- BaSbAs2 (C2/m): r²SCAN average bond length from As to its 2 closest atoms 2.558 Å
- Ba4Cd2AsP3 (Cm): HSE06 average bond length from As to its 2 closest atoms 2.763 Å, average bond length from P to its 2 closest atoms 2.687 Å
- In4B4P2Sb5As (Fmm2): r²SCAN average bond length from As to its 2 closest atoms 2.193 Å
- ordered MgAs0.75P1.25 (P1): r²SCAN average bond length from As to its 2 closest atoms 2.311 Å
- BaBi2As (C2/m): r²SCAN average bond length from As to its 2 closest atoms 2.630 Å, average bond length from Bi to its 2 closest atoms 2.926 Å
- Rb2AsSnH (P2_1/m): HSE06 average bond length from As to its 2 closest atoms 2.705 Å